First-principles data

r²SCAN run on PtRh₃Ba₂Sb₄ (P4̄m2) finished: interband contribution to ε2 at 0.5 eV = 54, interband contribution to ε2 at 0.75 eV = 39, interband contribution to ε2 at 1 eV = 30, interband contribution to ε2 at 1.25 eV = 22, interband contribution to ε2 at 1.5 eV = 12, interband contribution to ε2 at 2 eV = 10
r²SCAN run on CaGa2Ge2 (P-3m1) finished: interband contribution to ε2 at 3 eV = 29, interband contribution to ε2 at 5 eV = 9.1
r²SCAN run on PdAgF₅ (Immm) finished: interband contribution to ε2 at 3 eV = 1.8, interband contribution to ε2 at 5 eV = 1.1
r²SCAN run on V2AuAl (I4/mmm) finished: interband contribution to ε2 at 3 eV = 22, interband contribution to ε2 at 5 eV = 6.6
r²SCAN run on Ni₂CaGeSi (I4mm) finished: interband contribution to ε2 at 3 eV = 10, interband contribution to ε2 at 5 eV = 6.5
r²SCAN run on Ni₃B (P2₁/m) finished: interband contribution to ε2 at 3 eV = 11, interband contribution to ε2 at 5 eV = 6.8
r²SCAN run on Ga₂PdY₂ (P4/mbm) finished: interband contribution to ε2 at 3 eV = 11, interband contribution to ε2 at 5 eV = 8.1
r²SCAN run on GaCu₂NiY (Imm2) finished: interband contribution to ε2 at 0.5 eV = 114, interband contribution to ε2 at 0.75 eV = 65, interband contribution to ε2 at 1 eV = 36, interband contribution to ε2 at 1.25 eV = 23, interband contribution to ε2 at 1.5 eV = 18, interband contribution to ε2 at 2 eV = 14
r²SCAN run on Pd₄TiHf (C2/m) finished: interband contribution to ε2 at 3 eV = 22, interband contribution to ε2 at 5 eV = 12
r²SCAN run on Fe₄MnB₂P (I4/mcm) finished: interband contribution to ε2 at 0.5 eV = 59, interband contribution to ε2 at 0.75 eV = 44, interband contribution to ε2 at 1 eV = 35, interband contribution to ε2 at 1.25 eV = 27, interband contribution to ε2 at 1.5 eV = 25, interband contribution to ε2 at 2 eV = 20
r²SCAN run on ZrHfSbP (P6₃mc) finished: interband contribution to ε2 at 3 eV = 18, interband contribution to ε2 at 5 eV = 8.9
r²SCAN+U run on WNaO₃ (Pm3̄m) finished: interband contribution to ε2 at 3 eV = 0.06, interband contribution to ε2 at 5 eV = 5.8
r²SCAN run on SrHgAl (Imm2) finished: interband contribution to ε2 at 0.5 eV = 13, interband contribution to ε2 at 0.75 eV = 26, interband contribution to ε2 at 1 eV = 41, interband contribution to ε2 at 1.25 eV = 32, interband contribution to ε2 at 1.5 eV = 18, interband contribution to ε2 at 2 eV = 24
r²SCAN run on Zn₅Pd₅La₂ (Pmmm) finished: interband contribution to ε2 at 3 eV = 10, interband contribution to ε2 at 5 eV = 6.3
r²SCAN run on Pd₂Mg₃Y (Immm) finished: interband contribution to ε2 at 0.5 eV = 135, interband contribution to ε2 at 0.75 eV = 74, interband contribution to ε2 at 1 eV = 34, interband contribution to ε2 at 1.25 eV = 24, interband contribution to ε2 at 1.5 eV = 15, interband contribution to ε2 at 2 eV = 13
r²SCAN run on Zn₂La₃Ca (Pmc2₁) finished: interband contribution to ε2 at 0.5 eV = 62, interband contribution to ε2 at 0.75 eV = 49, interband contribution to ε2 at 1 eV = 43, interband contribution to ε2 at 1.25 eV = 36, interband contribution to ε2 at 1.5 eV = 30, interband contribution to ε2 at 2 eV = 21
r²SCAN run on Y4CSe3 (Cmmm) finished: interband contribution to ε2 at 3 eV = 3.9, interband contribution to ε2 at 5 eV = 7.7
r²SCAN run on In₅RuSc₆ (Cmmm) finished: interband contribution to ε2 at 0.5 eV = 39, interband contribution to ε2 at 0.75 eV = 40, interband contribution to ε2 at 1 eV = 35, interband contribution to ε2 at 1.25 eV = 39, interband contribution to ε2 at 1.5 eV = 32, interband contribution to ε2 at 2 eV = 20
r²SCAN run on Zn₂AuZr (Cmcm) finished: interband contribution to ε2 at 0.5 eV = 40, interband contribution to ε2 at 0.75 eV = 33, interband contribution to ε2 at 1 eV = 35, interband contribution to ε2 at 1.25 eV = 30, interband contribution to ε2 at 1.5 eV = 25, interband contribution to ε2 at 2 eV = 24
r²SCAN+rVV10 run on SrSnAs (P4/nmm) finished: interband contribution to ε2 at 3 eV = 9.0, interband contribution to ε2 at 5 eV = 9.1
r²SCAN+rVV10 run on 1T-VSe2 (P-3m1) finished: interband contribution to ε2 at 3 eV = 7.5, interband contribution to ε2 at 5 eV = 7.8
r²SCAN+rVV10 run on C₈H₄Cl₂S₈ (C2/m) finished: interband contribution to ε2 at 3 eV = 1.4, interband contribution to ε2 at 5 eV = 4.1
r²SCAN run on InRh₃Hf₂ (P4/mmm) finished: interband contribution to ε2 at 0.5 eV = 32, interband contribution to ε2 at 0.75 eV = 21, interband contribution to ε2 at 1 eV = 17, interband contribution to ε2 at 1.25 eV = 19, interband contribution to ε2 at 1.5 eV = 18, interband contribution to ε2 at 2 eV = 14
r²SCAN run on AuPdYLa (F4̄3m) finished: interband contribution to ε2 at 0.5 eV = 56, interband contribution to ε2 at 0.75 eV = 22, interband contribution to ε2 at 1 eV = 14, interband contribution to ε2 at 1.25 eV = 11, interband contribution to ε2 at 1.5 eV = 7.5, interband contribution to ε2 at 2 eV = 8.7